Simulation summary

When Ir replacing Zn (Ir(Zn)) in ordered inverse spinel Zn2SnO4 [P4_122] (4a site, CN = 6 (O), d_avg = 2.13 Å) is calculated with DFT-HSE06, the highest stable defect charge state is 3 e and the lowest stable defect charge state is 0.00 e.
When an interstitial Co atom (Co(i)) in B-Nb2O5 [C2/c] is calculated with DD-RSH-CAM (remark: a lower state may be missing; a further charge may be stable; this method missed its lab check), the highest stable defect charge state is 7 e and the lowest stable defect charge state is 0.00 e.
We ran r2SCAN with HSE06 band edges on Gd replacing Hf (Gd(Hf)) in tetragonal HfO2 (remark: this method missed its lab check) and found that its highest stable defect charge state is 1 e and its lowest stable defect charge state is -1 e.
We ran DFT-HSE06 on Nb replacing Pb (Nb(Pb)) in B1 PbSe (remark: a further charge may be stable; this method missed its lab check) and found that its highest stable defect charge state is 3 e and its lowest stable defect charge state is 0.00 e.
When Br replacing S (Br(S)) in ordered GeSe0.75S0.25 [P-1] (ordered alloy) is calculated with r2SCAN+rVV10 with HSE06 band edges (remark: a further charge may be stable; this method missed its lab check), the highest stable defect charge state is 1 e and the lowest stable defect charge state is 0.00 e.
When As on Zn's site in MgZn7Se8 [F-43m] (an ordered alloy, on the 4b site with 4 Se neighbours at a mean 2.47 Å) is calculated with DFT-HSE06 (remark: a charge may not be stable), the highest stable defect charge state is 2 e.
We ran DD-RSH-CAM on vanadium replacing Ge in tetragonal GeO2 (remark: this method missed its lab check) and found that its highest stable defect charge state is 1 e and its lowest stable defect charge state is -1 e.
When Gd on Zn's site in Zn4SeS3 [P-43m] (an ordered alloy) is calculated with DFT-HSE06 (remark: this method missed its lab check), the highest stable defect charge state is 1 e and the lowest stable defect charge state is 0.00 e.
We ran DFT-HSE06 on Ge replacing Al (Ge(Al)) in ordered Ga0.875Al0.125As [F-43m] (ordered alloy) (remark: this method missed its lab check) and found that its highest stable defect charge state is 1 e and its lowest stable defect charge state is 0.00 e.
When Sn replacing Ga (Sn(Ga)) in luzonite Ga0.75Al0.25As (ordered alloy) is calculated with r2SCAN with HSE06 band edges (remark: this method missed its lab check), the highest stable defect charge state is 1 e and the lowest stable defect charge state is 0.00 e.
When an interstitial C atom (C(i)) in ordered In0.25Al0.75P [P-43m] (ordered alloy) is calculated with r2SCAN with HSE06 band edges (remark: a lower state may be missing; a charge may not be stable), the highest stable defect charge state is 2 e.
When interstitial Au in trigonal Te [P3121] is calculated with r2SCAN+rVV10 with HSE06 band edges (remark: a lower state may be missing; a further charge may be stable; this method missed its lab check), the highest stable defect charge state is 1 e and the lowest stable defect charge state is 0.00 e.
We ran r2SCAN with HSE06 band edges on Ta replacing Mg (Ta(Mg)) in MgAl2O4 spinel and found that its highest stable defect charge state is 3 e and its lowest stable defect charge state is -1 e.
We ran DD-RSH-CAM on Si replacing Mg (Si(Mg)) in ordered Mg0.75Cd0.25Te [P-43m] (ordered alloy) (remark: a further charge may be stable) and found that its highest stable defect charge state is 2 e.
We ran DD-RSH-CAM on Pb replacing Ca (Pb(Ca)) in CaF2 [Fm-3m] (remark: a further charge may be stable) and found that its highest stable defect charge state is 2 e and its lowest stable defect charge state is -4 e.
We ran DD-RSH-CAM on P replacing Te (P(Te)) in rhombohedral Bi2Te3 [R-3m] (Wyckoff 6c, local environment 3 × Bi and 2 × Te, avg. neighbor distance 3.36 Å) (remark: this method missed its lab check) and found that its highest stable defect charge state is 0.00 e and its lowest stable defect charge state is -1 e.
When F on S's site in Ge4SeS3 [P-1] (an ordered alloy, on the 2i site with 3 Ge neighbours at a mean 2.44 Å) is calculated with r2SCAN+rVV10 with HSE06 band edges (remark: this method missed its lab check), the highest stable defect charge state is 1 e and the lowest stable defect charge state is -1 e.
When interstitial K in rhombohedral Sb2Te3 [R-3m] is calculated with DD-RSH-CAM (remark: a lower state may be missing; this method missed its lab check), the highest stable defect charge state is 1 e and the lowest stable defect charge state is 0.00 e.
We ran DD-RSH-CAM on interstitial F in HfZrO4 [P21] (an ordered alloy) (remark: a lower state may be missing; the guest may have taken a host atom's site; the carriers may be the host's own; a charge may not be stable; a further charge may be stable; this method missed its lab check) and found that its highest stable defect charge state is 2 e.
We ran DFT-HSE06 on an interstitial Mn atom (Mn(i)) in ordered AlSb0.125As0.875 [F-43m] (ordered alloy) (remark: a lower state may be missing; a further charge may be stable; this method missed its lab check) and found that its highest stable defect charge state is 2 e and its lowest stable defect charge state is 0.00 e.
When Br replacing O (Br(O)) in ferroelectric LiTaO3 is calculated with r2SCAN with HSE06 band edges (remark: a further charge may be stable; this method missed its lab check), the highest stable defect charge state is 5 e and the lowest stable defect charge state is 0.00 e.
When Ta on Al's site in InAl3As4 [P-43m] (an ordered alloy) is calculated with r2SCAN with HSE06 band edges, the highest stable defect charge state is 2 e and the lowest stable defect charge state is 0.00 e.
We ran DFT-HSE06 on Rh replacing In (Rh(In)) in ordered In0.75Al0.25As [P-43m] (ordered alloy) (remark: a charge may not be stable) and found that its highest stable defect charge state is 2 e.
We ran DFT-HSE06 on an interstitial As atom (As(i)) in rhombohedral LaAlO3 [R-3c] (remark: a lower state may be missing; the guest may have taken a host atom's site; this method missed its lab check) and found that its highest stable defect charge state is 5 e and its lowest stable defect charge state is -3 e.
We ran DD-RSH-CAM on interstitial Co in MgZn3Se4 [P-43m] (an ordered alloy) (remark: a lower state may be missing; a further charge may be stable; this method missed its lab check) and found that its highest stable defect charge state is 2 e and its lowest stable defect charge state is 0.00 e.
We ran r2SCAN with HSE06 band edges on P replacing O (P(O)) in rhombohedral BaTiO3 (remark: this method missed its lab check) and found that its highest stable defect charge state is 7 e and its lowest stable defect charge state is -1 e.
We ran DFT-HSE06 on B replacing S (B(S)) in 1T-HfS2 (remark: a further charge may be stable) and found that its highest stable defect charge state is 5 e.
When Ba replacing Al (Ba(Al)) in AlSb [F-43m] is calculated with DD-RSH-CAM (remark: this method missed its lab check), the highest stable defect charge state is 1 e and the lowest stable defect charge state is -1 e.
We ran DD-RSH-CAM on an interstitial Cr atom (Cr(i)) in 2H-MoS2 (remark: a lower state may be missing; a further charge may be stable; this method missed its lab check) and found that its highest stable defect charge state is 2 e and its lowest stable defect charge state is 0.00 e.
When Na replacing Dy (Na(Dy)) in bixbyite Dy2O3 (8a site, CN = 6 (O), d_avg = 2.28 Å) is calculated with DD-RSH-CAM (remark: a further charge may be stable), the highest stable defect charge state is 3 e and the lowest stable defect charge state is -2 e.
When interstitial Pt in rhombohedral Bi2Se3 [R-3m] is calculated with r2SCAN+rVV10 with HSE06 band edges (remark: a lower state may be missing; a further charge may be stable; a charge may not be stable; this method missed its lab check), the highest stable defect charge state is 4 e.
We ran r2SCAN with HSE06 band edges on Pt replacing Sc (Pt(Sc)) in ordered Sc0.125Al0.875N [Cm] (ordered alloy) (remark: the carriers may be the host's own; a charge may not be stable; a further charge may be stable) and found that its highest stable defect charge state is 3 e.